First-principles data

Q: What does r²SCAN molecular dynamics give for one impact of a neutral 25 eV He atom on Si(100)-(2×1):H with one H per dimer Si atom (incident along the normal, on a line that passes 1.92 Å from Si 1.2 Å below the top and 0.14 Å from Si 2.5 Å below the top, slab at 0 K, depths below the host's highest atom, negative above it) (remark: the pseudopotentials make the closest collision's repulsion too low; one trajectory, not a mean)?
A: The r(projectile–nearest atom) at t = 12.1 fs is 0.92 Å, the r(projectile–nearest atom) at t = 13.1 fs is 0.81 Å, the r(projectile–nearest atom) at t = 18.8 fs is 2.08 Å, the r(projectile–nearest atom) at t = 23.6 fs is 2.17 Å, the r(projectile–nearest atom) at t = 30.8 fs is 2.08 Å and the r(projectile–nearest atom) at t = 35.6 fs is 2.90 Å.

Q: What does r²SCAN molecular dynamics give for one impact of a neutral 25 eV Ar atom on clean (-111) surface of monoclinic HfO2 (incident along the normal, on a line that passes 0.83 Å from O 1.0 Å below the top and 1.46 Å from Hf 1.5 Å below the top, slab at 0 K, depths below the host's highest atom, negative above it) (remark: one trajectory, not a mean)?
A: The r(projectile–nearest atom) at t = 37.7 fs is 1.81 Å, the r(projectile–nearest atom) at t = 53.6 fs is 1.97 Å, the r(projectile–nearest atom) at t = 78.8 fs is 2.65 Å, the r(projectile–nearest atom) at t = 102.8 fs is 3.15 Å, the r(projectile–nearest atom) at t = 144.8 fs is 3.34 Å and the r(projectile–nearest atom) at t = 165.8 fs is 3.69 Å.

Task: estimate the r²SCAN molecular dynamics result for one impact of a neutral 6.8 eV Xe atom on bare Pt(111) surface (incident at 30° from the normal, on a line that passes 1.18 Å from Pt at the top and 1.58 Å from Pt at the top, slab at 0 K, depths below the host's highest atom, negative above it) (remark: one trajectory, not a mean).
Answer: r(projectile–nearest atom) at t = 123.2 fs 2.54 Å, r(projectile–nearest atom) at t = 159.2 fs 2.64 Å, r(projectile–nearest atom) at t = 195.2 fs 2.99 Å, r(projectile–nearest atom) at t = 225.2 fs 3.34 Å, r(projectile–nearest atom) at t = 291.2 fs 4.26 Å and r(projectile–nearest atom) at t = 327.2 fs 4.60 Å

Q: What does r²SCAN molecular dynamics give for one impact of a neutral 15 eV He atom on bare W(100) surface (incident along the normal, on a line that passes 0.46 Å from W at the top and 1.80 Å from W 1.5 Å below the top, slab at 0 K, depths below the host's highest atom, negative above it) (remark: one trajectory, not a mean)?
A: The r(projectile–nearest atom) at t = 14.8 fs is 1.89 Å, the r(projectile–nearest atom) at t = 17.3 fs is 2.50 Å, the r(projectile–nearest atom) at t = 19.9 fs is 2.78 Å, the r(projectile–nearest atom) at t = 22.4 fs is 3.16 Å, the r(projectile–nearest atom) at t = 27.4 fs is 3.57 Å and the r(projectile–nearest atom) at t = 29.8 fs is 3.92 Å.

Q: What does r²SCAN molecular dynamics give for one impact of a neutral 5 eV H atom on rearranged NH2/NH-functionalized a-Si3N4 surface (incident along the normal, on a line that passes 1.12 Å from N 4.2 Å below the top and 0.41 Å from Si 5.2 Å below the top, slab at 0 K, depths below the host's highest atom, negative above it) (remark: one trajectory, not a mean; a learned potential made the glass)?
A: The r(projectile–nearest atom) at t = 0.3 fs is 2.87 Å, the r(projectile–nearest atom) at t = 2.3 fs is 2.49 Å, the r(projectile–nearest atom) at t = 4.4 fs is 2.23 Å, the r(projectile–nearest atom) at t = 6.4 fs is 2.12 Å, the r(projectile–nearest atom) at t = 8.4 fs is 2.21 Å and the r(projectile–nearest atom) at t = 10.4 fs is 2.24 Å.

Task: estimate the r²SCAN molecular dynamics result for one impact of a neutral 15 eV Ar atom on bare Cu(111) surface (incident along the normal, aimed at a point 0.1 Å from the middle of the widest gap between the top atoms, on a line that passes 1.36 Å from Cu at the top and 1.47 Å from Cu at the top, slab at 0 K, depths below the host's highest atom, negative above it) (remark: one trajectory, not a mean).
Answer: r(projectile–nearest atom) at t = 65.5 fs 2.35 Å, r(projectile–nearest atom) at t = 88.9 fs 2.90 Å, r(projectile–nearest atom) at t = 110.4 fs 3.29 Å, r(projectile–nearest atom) at t = 130.5 fs 3.74 Å and r(projectile–nearest atom) at t = 150.5 fs 4.24 Å

Q: What does r²SCAN molecular dynamics give for one impact of a neutral 30 eV Ar atom on graphite(0001) surface (incident along the normal, aimed at a point 0.1 Å from the middle of the widest gap between the top atoms, on a line that passes 1.32 Å from C at the top and 1.36 Å from C at the top, slab at 0 K, depths below the host's highest atom, negative above it) (remark: one trajectory, not a mean)?
A: The r(projectile–nearest atom) at t = 64.2 fs is 2.93 Å, the r(projectile–nearest atom) at t = 82.4 fs is 3.19 Å and the r(projectile–nearest atom) at t = 98 fs is 3.58 Å.

Q: What does r²SCAN molecular dynamics give for one impact of a neutral 5 eV Cl atom on single MoS2 sheet (incident along the normal, aimed at a point 0.1 Å from the highest Mo atom, on a line that passes 1.77 Å from S at the top and 1.80 Å from S at the top, slab at 0 K, depths below the host's highest atom, negative above it) (remark: one trajectory, not a mean)?
A: The r(projectile–nearest atom) at t = 1.3 fs is 3.73 Å, the r(projectile–nearest atom) at t = 13 fs is 3.19 Å, the r(projectile–nearest atom) at t = 24.8 fs is 2.68 Å, the r(projectile–nearest atom) at t = 40.9 fs is 2.18 Å, the r(projectile–nearest atom) at t = 47.2 fs is 2.08 Å and the r(projectile–nearest atom) at t = 75.6 fs is 2.30 Å.